Calculated properties

| Crystal | Method | Remark | Energy of reaction with all species adsorbed separately [eV] |
|---|---|---|---|
| ZnF* + H* → Zn* + HF* on the Ru(0001) surface | optB88-vdW//rev-vdW-DF2 | this method puts whole depositions too far uphill | 0.90 |